{"formula": "PdCuIn", "sg": "P3m1, #156", "xc": "DFT (PBE)", "density of states N(E) averaged over approximately EF ± 0.2 eV [states/eV per atom]": 0.370, "average electron speed at the Fermi level [10⁵ m/s]": 8.171}